formula	space group	system	method	remark	result
I⁺ fragment ion production via e⁻ + SiF3I → SiF3 + I⁺ + 2e⁻ in the gas phase	-	-	CCSD(T)//ωB97X-D3(BJ)	not checked against measurements	thermodynamic threshold energy at 0 K 13.61 eV
a-InGaO (In:Ga = 1:5)	-	Ga atom (bonded to 4 O; 3.39 Å from the defect) at interstitial H (charge -1; as H on metal; nearest metals Ga at 1.5 Å, Ga at 2.8 Å, Ga at 3.1 Å, Ga at 3.3 Å and In at 3.4 Å)	LAK on r2SCAN geometries	such values missed their lab check; a learned potential made the glass; usually not the lowest form at this charge	C_Q(⁷¹Ga) 4.6 MHz
low-density non-crystalline InGaZnO4 (mass density 5.24 g/cm³)	-	O atom (neighbours Ga at 1.92 Å (which has 4 O), Ga at 1.94 Å (4 O), Zn at 2.00 Å (3 O), Zn at 2.34 Å (4 O); 2.68 Å from the defect) at an O vacancy (charge 0; the missing O was bonded to 2 In and 2 Zn; nearest metals In at 1.7 Å, Zn at 1.9 Å, In at 2.1 Å, Zn at 2.1 Å and Ga at 3.4 Å)	LAK ΔSCF on r2SCAN geometries	not checked against measurements; a learned potential made the glass	ΔEB(O 1s) with respect to the pristine-film O average 0.43 eV
In-Ga-Zn oxide (amorphous, 2:1:1 metal atomic ratio)	-	Ga atom (bonded to 5 O at 1.88 to 2.01 Å), defect-free, quenched sample 7	LAK on r2SCAN geometries	such values missed their lab check; a learned potential made the glass; the sign means little, as η is near 1	C_Q(⁷¹Ga) -8.6 MHz
an extra B atom in amorphous Ta2N	-	relaxed from the largest voids, mean over sites	RPBE on r2SCAN geometries	not checked against measurements; a learned potential made the glass; the glass settled further at some sites	insertion energy relative to bulk B -0.44 eV
adsorbate-free Rh(111)	-	C atom (bonded to H, 2 C and Ru, and to Rh of the surface) of intact adsorbed Ru(EtCp)2, coverage 1.01 per nm²	PBEsol ΔSCF on r2SCAN+rVV10 geometries	not checked against measurements; partly dissociated, with a bond stretched by over 18%	ΔEB(C 1s) after adding the work function Φ of the adsorbate-free surface, relative to C bound to H, 2 C and Ru in gaseous (EtCp)2Ru (1.43, 1.43 and 2.18 Å from its non-H neighbors) -0.08 eV
NiSi2 (nickel disilicide)	Fm-3m, No. 225	unsupported Ø 0.63 nm nanowire with [110] axial orientation, made, 9 atoms per repeat, as Ni3Si6	RPBE on rescaled r2SCAN geometries	not checked against measurements	formation energy per atom relative to the parent bulk crystal at 0 K 0.690 eV/atom; effective surface energy γ_eff at 0 K (excess energy per nominal area) 1.29 J m-2
RhSi	Pnma	randomly placed Rh vacancies, 6.0 per 100 lattice sites, or 12% of the Rh sites, atoms at rest, averaged over directions	r2SCAN + Kubo-Greenwood on PBEsol geometries	not checked against measurements; the true value may be far higher, owing to localization; the host has few or slow carriers, so it may be off severalfold	residual (zero-temperature) resistivity 335 μΩ·cm; ratio of residual resistivity ρ0 to defect content 56 μΩ cm per % of sites
monoclinic hafnium oxide	P2_1/c, No. 14	point defect Au_Hf, charge -2, spin 1/2, about C1 symmetry, nucleus: Au with 4 O at 2.06 to 2.23 Å, part of the defect and with the most spin	DD-PBE0 on HSE06 geometries	-	N↑ − N↓ in the atom's Voronoi cell 0.548 electrons
the reaction CH3C(C)C(C)CH2* → CH2C(C)C(C)CH2* + H* on Ru(0001)	-	-	rev-vdW-DF2	not checked against measurements	reaction energy with each species adsorbed separately -0.02 eV
rutile TiO2 with 2 Al for Ti and 1 O vacancy in 8 formula units	-	lowest arrangement found, (100) film at -2% biaxial strain, space group P1, the ideal rutile cell's axes, single domain at 0 K and fixed strain	r2SCAN+rVV10 with PBEsol's Born charges and ε∞	this method missed its lab check; undoped rutile TiO2 comes out much too soft	minimum eigenvalue of the total (electronic + ionic) dielectric tensor 26.3; middle eigenvalue of ε_static 33.4; highest principal value of the static permittivity tensor 54.1
reaction Ir(acac)3(g) + 9 HCOOH(g) → Ir(s) + 24 CO(g) + 39/2 H2(g)	-	acac: acetylacetonate	RPBE//rev-vdW-DF2	this method missed its lab check, putting depositions too far uphill	ΔE_rxn (electronic) 25.80 eV; reaction Gibbs energy at 200 °C with all gaseous species at partial pressures of 1 bar -2.00 eV; reaction Gibbs energy at 300 °C with all gaseous species at partial pressures of 1 bar -6.69 eV; reaction Gibbs energy at 400 °C with all gaseous species at partial pressures of 1 bar -11.40 eV